DFT results

[r²SCAN] zinc-blende GaP, substitutional Cr on the Ga site, charge -1, 4 unpaired electrons (remark: rough, as its electronic state depends on the k-points): displacement of Cr from the lattice site = 0.06 Å